{"formula": "O on the Ir(111)-supported Ti monolayer with an interlayer of Rh (slab strained by +3.5%)", "xc": "HSE06 (VASP)", "O adsorption energy at 1/4 ML [eV]": -7.17, "change in work function at 1/4 ML [eV]": 0.43}
{"formula": "B for Ge in the film (site 3, with 4 Ti and 3 Si as neighbours) at a contact of amorphous Ti0.50(Si,Ge)0.50 on Si0.5Ge0.5, wide sample 3", "xc": "HSE06+SOC", "segregation energy from the bulk [eV]": -1.22, "shift of the electron barrier [eV]": -0.0623}
{"formula": "oxygen on Nb(110), after 300 L of O2 at 600 K", "xc": "kinetic Monte Carlo on r2SCAN (VASP)", "oxygen coverage [ML]": 0.99}
{"formula": "oxygen on a monolayer of Au on Os(0001)", "xc": "PET-MAD (a learned potential)", "O adsorption energy at 1/4 ML [eV]": -0.671, "O adsorption energy from 1/4 to 1/2 ML [eV]": 0.35, "O adsorption energy from 1/2 to 1 ML [eV]": 1.25, "upright O vibration at 1/4 ML [cm⁻¹]": 431}
{"formula": "substitutional Ga on Si site 3 (4 Si neighbours) in plane 3 of the a-Ti0.50(Si,Ge)0.50/Si0.5Ge0.5 interface (wide sample 6)", "xc": "a tunnelling model on r2SCAN (our DFT code, unrelaxed)", "log10 of the contact resistivity in Ω cm²": -9.31}
{"formula": "O2 on Zr(0001), with oxygen at 3/4 ML", "xc": "r2SCAN (our DFT code)", "O2 dissociation barrier [eV]": 0.00, "O2 dissociative adsorption energy [eV]": -10.9, "work function before O2 arrives [eV]": 3.93}
{"formula": "a Σ5(310) grain boundary in Mo with S for its roomy atom and its tight atom taken out, in a 2-fold cell", "xc": "r2SCAN (our DFT code, on a learned potential's structure)", "specific resistance [fΩ m²]": 1.037}
{"formula": "O2 on a monolayer of Zn on Ru(0001) at -4% strain, bare", "xc": "r2SCAN (our DFT code)", "O2 dissociation barrier [eV]": 0.12, "O2 dissociative adsorption energy [eV]": -3.58, "work function before O2 arrives [eV]": 4.61}
{"formula": "S-doped a-Ti0.50(Si,Ge)0.50 contact on Si0.5Ge0.5 (sample 11, dopant on Si site 1 in the film, next to 2 Ge + 2 Si)", "xc": "PET-MAD (a learned potential, unrelaxed)", "segregation energy from the bulk [eV]": -1.81}
{"formula": "Si diffusion across the Si⁴⁺-O-Si⁴⁺ bridge in amorphous SiO2 (model G, site 21, Si-O-Si bond angle 130°)", "xc": "r2SCAN (VASP, relaxed, test path: True)", "formation energy relative to the atom in crystalline Si [eV]": 3.09, "migration barrier [eV]": 2.52}
{"formula": "the insertion of SiH(NH2) into H3Si-I", "xc": "HSE06 (Psi4)", "binding energy of the complex [kJ/mol]": 9.80, "insertion barrier [kJ/mol]": 8.49, "reaction energy [kJ/mol]": -170.93}
{"formula": "P_Ge on the film side of the a-Ti0.50(Si,Ge)0.50/Si0.5Ge0.5 contact (sample 4, site 6, neighbors: 7 Ti + 1 Ge + 1 Si)", "xc": "a tunnelling model on r2SCAN (VASP, relaxed)", "log10 of the contact resistivity in Ω cm²": -8.93}
{"formula": "a Σ5(310) grain boundary in W with H in hole 1, in a 2-fold cell", "xc": "LDA (SIESTA, unrelaxed, minimal basis)", "specific resistance [fΩ m²]": 0.4244}
{"formula": "O/Ag(111) at +1% strain", "xc": "HSE06 (our DFT code)", "O adsorption energy at 1/4 ML [eV]": 0.194, "change in work function at 1/4 ML [eV]": 1.39}
{"formula": "reaction in which SiCl2 inserts into the bond between H3Ge and OH", "xc": "OrbMol (a learned potential, on PBE0 structures)", "binding energy of the complex [kJ/mol]": 69.92, "insertion barrier [kJ/mol]": -25.35, "reaction energy [kJ/mol]": -226.98}
{"formula": "B_Ge in the film at the a-Ti0.50Ge0.50/Ge interface (sample 1, site 6, neighbors: 7 Ti, 1 Ge)", "xc": "r2SCAN (VASP, relaxed)", "segregation energy from the bulk [eV]": -0.0119, "shift of the electron barrier [eV]": 0.0134, "volume added by the dopant [Å³]": -12.2}
{"formula": "Sn at film void site 1 (neighbors Ti ×4, Si ×5) in a-Ti0.50Si0.50/Si contact stack sample #23", "xc": "r2SCAN", "volume added by the dopant [Å³]": 18.0, "energy left once the dopant is taken out [eV]": 0.00058, "volume change left once the dopant is taken out, in size [Å³]": 0.030}
{"formula": "Tl hop via O-Si⁴⁺-O (Si(110)/SiO2 interface, model A, around site 40, ∠Si-O-Si 160°/117°, strain -2.2%)", "xc": "PET-MAD (a learned potential)", "formation energy relative to the atom in crystalline Si [eV]": 4.00, "energy change in the hop [eV]": 0.920}
{"formula": "Si²⁺–N_O–Si⁴⁺ jump of B across site 32 (∠Si–O–Si = 168°) in model B of the Si(001)/SiO2 interface at a strain of +7.0%", "xc": "PET-MAD (a learned potential)", "energy change in the hop [eV]": 0.306, "migration barrier [eV]": 2.85}
{"formula": "atomic oxygen on the Hf monolayer supported on Ru(0001)", "xc": "PET-MAD (a learned potential)", "O adsorption energy at 1/4 ML [eV]": -6.24, "O adsorption energy from 1/4 to 1/2 ML [eV]": -4.67, "O adsorption energy from 1/2 to 1 ML [eV]": -4.44, "upright O vibration at 1/4 ML [cm⁻¹]": 574}
{"formula": "In at film void site 1 (neighbors Ti ×2, Si ×9) in a-Ti0.50Si0.50/Si contact stack sample #4", "xc": "a tunnelling model on r2SCAN (VASP, relaxed, spin orbit: False)", "log10 of the contact resistivity in Ω cm²": -8.37}
{"formula": "Σ27(115) copper grain boundary with oxygen segregated to interstitial position 1 in a cell 2 times the base size", "xc": "PET-MAD (a learned potential)", "segregation energy per defect [eV]": -0.9, "boundary energy [J/m²]": 0.343, "excess volume [Å]": 0.365}
{"formula": "scandium (0001) surface with adsorbed O atoms", "xc": "PET-MAD (a learned potential)", "O adsorption energy at 1/4 ML [eV]": -7.58, "O adsorption energy from 1/4 to 1/2 ML [eV]": -7.21, "O adsorption energy from 1/2 to 1 ML [eV]": -7.21, "upright O vibration at 1/4 ML [cm⁻¹]": 399}
{"formula": "Se hopping along Si²⁺-Si³⁺-O at a Si(001)/SiO2 interface, model B (entry 15: Si-Si 2.32 Å, Si-O-Si 138°) at -1.5% strain with charge +1", "xc": "PET-MAD (a learned potential)", "energy change in the hop [eV]": 3.34, "migration barrier [eV]": 4.14}
{"formula": "a (10-12) grain boundary in Ru with C in hole 3 and its tight atom taken out", "xc": "PET-MAD (a learned potential)", "segregation energy per defect [eV]": -0.849, "boundary energy [J/m²]": 1.26, "excess volume [Å]": 0.782}
{"formula": "B hopping along O-Si⁴⁺-O in amorphous SiO2 with an oxygen vacancy (around 13: Si-O-Si 120° and 151°)", "xc": "r2SCAN (VASP, on a learned potential's structure)", "energy change in the hop [eV]": -0.502, "migration barrier [eV]": 2.41}
{"formula": "Ge hopping along O-Si⁴⁺-CH2(for O) at a Si(110)/SiO2 interface, model D (around 6: Si-O-Si 127° and 123°)", "xc": "PET-MAD (a learned potential)", "energy change in the hop [eV]": -0.272, "migration barrier [eV]": 0.625}
{"formula": "Cu Σ13(320) GB (×2 cell) + C_i (site 1) + O_i (site 3) + C_Cu (loose site)", "xc": "PET-MAD (a learned potential)", "segregation energy per defect [eV]": -0.503, "excess volume [Å]": 0.695}
{"formula": "(11-23) ruthenium grain boundary (form 2) containing an interstitial sulfur impurity at position 2", "xc": "LDA (Quantum ESPRESSO, on a learned potential's structure)", "segregation energy per defect [eV]": -2.22, "boundary energy [J/m²]": 1.03}
{"formula": "Σ27(115) copper grain boundary with sulfur segregated to interstitial position 1 in a cell 3 times the base size", "xc": "r2SCAN (our DFT code, relaxing)", "segregation energy per defect [eV]": -0.795, "boundary energy [J/m²]": 0.544, "excess volume [Å]": 0.567, "specific resistance [fΩ m²]": 0.4133}
{"formula": "B hopping along Si²⁺-O-Ge(for Si⁴⁺) at a Si(001)/SiO2 interface, model B (across 21: Si-O-Si 150°) with charge +1", "xc": "PET-MAD (a learned potential)", "formation energy relative to the atom in crystalline Si and a host with the same charge [eV]": 2.87, "energy change in the hop [eV]": -1.04}
{"formula": "atomic oxygen on the Ru monolayer supported on Pt(111)", "xc": "the mean of r2SCAN and BEEF-vdW", "O adsorption energy at 1/4 ML [eV]": -3.12, "O adsorption energy from 1/4 to 1/2 ML [eV]": -2.63, "O adsorption energy from 1/2 to 1 ML [eV]": -2.31, "change in work function at 1/4 ML [eV]": -0.03, "upright O vibration at 1/4 ML [cm⁻¹]": 397, "energy of swapping the top two layers under oxygen [eV/atom]": 0.41}